1. ordered Cd₀.₅Hg₀.₅O(11-20) (R-3m), 7.0 Å thick layer: r²SCAN electron affinity 4.3 eV
2. lead hexafluorozirconate (PbZrF₆), thin (110)-oriented layer, thickness ~9 Å, Br replacing the outermost F atoms: HSE06 electron affinity 3.3 eV
3. SrHN(001) (Cmcm), 8.1 Å thick layer: LDA electron affinity 1.8 eV
4. SnZnS₂ (tin zinc sulfide) (Cm), 2D sheet, 3-layer: rVV10 (remark: doubtful) electron affinity 4.5 eV
5. Mg2Cd2STe3 (Cm), (010) surface, 8.9 Å film: TASK electron affinity 2.6 eV
6. W3Mo2S10 (Cm), sheet, 2 layers: HISS (remark: doubtful) electron affinity 4.2 eV
7. MgCu₂GeSe₄(100) (I-42m), 5.7 Å thick layer: BEEF-vdW electron affinity 3.8 eV
8. Re2SSe3 (P-1), sheet, 2 layers: r²SCAN+D3(BJ) electron affinity 4.2 eV
9. ZnSi2O5 (Cmcm), (001) surface, 14.6 Å film: r²SCAN electron affinity 3.9 eV
10. YRuO₃ (yttrium ruthenium oxide) (Pnma), (100) surface, 5.8 Å thick layer: vdW-DF-C09 (remark: doubtful) electron affinity 4.3 eV
11. Mg₃S₂Se(100) (Immm), 5.6 Å thick layer: GGA-PBEsol electron affinity 4.1 eV
12. CsAlTe₂ (cesium aluminum telluride) (I4/mcm), (100) surface, 4.5 Å thick layer: r²SCAN electron affinity 2.4 eV